Formula  System  Theory  Remark  Result
elementary step Ru(acac)2(CO)₂* → Ru(acac)2(CO)* + CO* on Ru(0001) with 23.9 B nm⁻² preadsorbed  1.59 nm² cell, acac: acetylacetonate  optB88-vdW//rev-vdW-DF2  the same calculation in rev-vdW-DF2 missed its lab check on clean surfaces' barriers; the barrier may be too high, as the path starts above the reactants' lowest state; the saddle has no imaginary mode on a rigid slab; the surface itself rearranges; the search may have missed a lower arrangement of the layer  energy of the transition state relative to the gas-phase reactant -0.98 eV; energy of the transition state less that on the clean surface, both relative to the gas 1.76 eV
the reaction WBr5* → WBr4* + Br* on Si-terminated tetragonal WSi2(112) precovered with 4.8 CH3 per nm²  1.24 nm² cell  r2SCAN+rVV10//rev-vdW-DF2  the same calculation in rev-vdW-DF2 missed its lab check on clean surfaces' barriers; the surface itself rearranges; the layer rearranges into a higher form than its reference, and a lower one may exist; any barrier to entering the layer is left out  energy of the transition state relative to the gas-phase reactant -0.69 eV
SiH₂Cl₂* → SiH₂Cl* + Cl* on Co/Si-terminated CoSi(100) with 3.2 Me-amd per nm²  1.56 nm² cell, Me-amd: N,N'-dimethylacetamidinate  RPBE//rev-vdW-DF2  the layer has a lower arrangement that the search missed; any barrier to entering the layer is left out  energy of the transition state relative to the gas-phase reactant 2.14 eV
HCOOH* → CHOH* + O* on acac-precovered Ir(211) (1.6 acac/nm²)  1.82 nm² cell, acac: acetylacetonate  RPBE//rev-vdW-DF2  the layer has a lower arrangement that the search missed; counts from the reactant's rearranged layer; the top may be too high, as its layer is in a higher form than the reactant's; the search may have missed a lower arrangement of the layer; any barrier to entering the layer is left out  energy of the transition state relative to the gas-phase reactant 0.55 eV
SiH₃N(CH₃)₂* → SiH₂N(CH₃)₂* + H* on Br-precovered, Si-terminated NbSi₂(101̄2) (6.5 Br/nm²)  1.53 nm² cell  RPBE//rev-vdW-DF2  the surface itself rearranges; the layer rearranges into a higher form than its reference, and a lower one may exist; getting through the layer probably has a higher barrier  energy of the transition state relative to the gas-phase reactant 1.86 eV
breakup of surface-bound Mo(CH₂CHCH₂)₄ into adsorbed Mo(CH₂CHCH₂)₃ and CH₂CHCH₂ fragments on the (110) face of molybdenum already carrying 9.1 NH per square nanometer  1.75 nm² cell  r2SCAN+rVV10//rev-vdW-DF2  the same calculation in rev-vdW-DF2 missed its lab check on clean surfaces' barriers; the layer has a lower arrangement that the search missed; any barrier to entering the layer is left out  energy of the transition state relative to the gas-phase reactant -1.41 eV
elementary step *SiH₂I₂ → *SiH₂I + *I on Si-terminated C54-TiSi₂(111) in the presence of 3.7 preadsorbed N(CH₃)₂ per nm²  1.36 nm² cell  optB88-vdW//rev-vdW-DF2  the same calculation in rev-vdW-DF2 missed its lab check on clean surfaces' barriers; the layer rearranges into a higher form than its reference, and a lower one may exist; any barrier to entering the layer is left out  energy of the transition state relative to the gas-phase reactant 0.07 eV
the reaction Si2Cl6* → 2 SiCl3* on Co/Si-terminated CoSi2(110)  -  RPBE//rev-vdW-DF2  DFT didn't follow the whole path  energy of the transition state relative to the gas-phase reactant 1.28 eV
formation of RhCl(CO)* and CO* from RhCl(CO)₂* on the (211) facet of Rh already carrying 7.5 CO* per nm²  1.07 nm² cell  RPBE//rev-vdW-DF2  the saddle has no imaginary mode on a rigid slab; any barrier to entering the layer is left out; the saddle is mainly another motion than the bond's breaking  energy of the transition state relative to the gas-phase reactant -0.67 eV
reaction Mo((CH3)3CN)2(N(CH3)2)2* → Mo((CH3)3CN)2(CH3NCH2)(N(CH3)2)* + H* on Si-terminated tetragonal MoSi2(112) precovered with 4.8 Cl per nm²  1.65 nm² cell  r2SCAN+rVV10//rev-vdW-DF2  the same calculation in rev-vdW-DF2 missed its lab check on clean surfaces' barriers; the surface itself rearranges; the layer rearranges into a higher form than its reference, and a lower one may exist; any barrier to entering the layer is left out  energy of the transition state relative to the gas-phase reactant -0.55 eV
IrF₆* ⟶ IrF₅* + F* on a 7.6 nm⁻² Si-precovered, Si-terminated IrSi(011) surface (b < a < c)  1.57 nm² cell  optB88-vdW//rev-vdW-DF2  the same calculation in rev-vdW-DF2 missed its lab check on clean surfaces' barriers; the surface itself rearranges; further bonds break past the saddle  energy of the transition state relative to the gas-phase reactant -6.12 eV
the reaction RuCl2(CO)3* → RuCl2(CO)2* + CO* on Ru/Si-terminated CsCl-type RuSi(110) precovered with 6.2 CH3 per nm²  0.97 nm² cell  rev-vdW-DF2  this method missed its lab check on clean surfaces' barriers; the surface itself rearranges; the layer rearranges into a higher form than its reference, and a lower one may exist  energy of the transition state relative to the gas-phase reactant -0.86 eV; energy of the transition state less that on the clean surface, both relative to the gas 1.78 eV
the reaction Ni(PF3)4* → Ni(PF3)3* + PF3* on Ni/Si-terminated NiSi(111) precovered with 3.9 CH3 per nm²  1.54 nm² cell  RPBE//rev-vdW-DF2  the barrier may be too high, as the path starts above the reactants' lowest state  energy of the transition state relative to the gas-phase reactant 2.80 eV
the reaction Cu(hfac)(cod)* → Cu(cyclo[CH2CH2CHCHCH2CHCHCH])(hfac)* + H* on Al-terminated θ-CuAl2(001) precovered with 3.8 CH3 per nm²  1.83 nm² cell, cod: 1,5-cyclooctadiene, hfac: hexafluoroacetylacetonate  optB88-vdW//rev-vdW-DF2  the same calculation in rev-vdW-DF2 missed its lab check on clean surfaces' barriers; the surface itself rearranges; the search may have missed a lower arrangement of the layer  energy of the transition state relative to the gas-phase reactant -2.06 eV
reaction Al(CH₃CH(CH₂)CH₃)2(EtCp)* → Al(CH₃CH(CH₂)CH₃)2* + (EtCp)* on Al-terminated Ni₂Al₃(101̄1)  -  RPBE//rev-vdW-DF2  the top lies below the separated reactants or products  energy of the transition state relative to the gas-phase reactant -0.25 eV